Computed values

According to LAK + Landauer transport, the Ru-doped Σ3 (112)[11̄0] symmetric tilt grain boundary of fcc Ir (substitutional (Ir replaced), solute loading 1.38 atoms per nm²) (remark: the same calculation in r2SCAN missed its lab check on pure metals' clean boundaries; the solute hardly binds there; the solute's site lies off the boundary plane; may not be converged) has a change in specific resistance relative to the clean grain boundary of 0.014 fΩ m², a resistance-area product of 0.617 fΩ m², an average reflection probability R of 54.7 % and a G/A (Landauer) of 0.8874 ×10¹⁵ S/m².

At the LAK + Landauer transport level, P at the Σ19 (331)[1-10] symmetric tilt grain boundary in fcc Cu (substituting for Cu, 0.9 solute atoms per nm²) (remark: the same calculation in r2SCAN missed its lab check on pure metals' clean boundaries; may not be converged) shows a change in specific resistance relative to the clean grain boundary of 0.047 fΩ m², a resistance-area product of 0.311 fΩ m², an average reflection probability R of 26.4 % and a G/A (Landauer) of 0.8483 ×10¹⁵ S/m².

According to LAK + Landauer transport, the Σ9(221)[11̄0] STGB in CsCl-type NiAl with Zn substituted for Ni (areal solute density 4.06 atoms/nm²) (remark: the same calculation in r2SCAN missed its lab check on pure metals' clean boundaries; a lower structure may exist; may not be converged) has a change in specific resistance relative to the clean grain boundary of -0.12 fΩ m², a resistance-area product of 1.06 fΩ m², an average reflection probability R of 52.8 % and a G/A (Landauer) of 0.4995 ×10¹⁵ S/m².

At the PBEsol + Landauer transport level, Mg at the Σ5 (210)[001] symmetric tilt grain boundary in bcc W (substituting for W, 1.11 solute atoms per nm²) (remark: the same calculation in r2SCAN missed its lab check on pure metals' clean boundaries; may not be converged) shows a change in specific resistance relative to the clean grain boundary of 0.080 fΩ m², a resistance-area product of 1.41 fΩ m², an average reflection probability R of 56.9 % and a G/A (Landauer) of 0.4030 ×10¹⁵ S/m².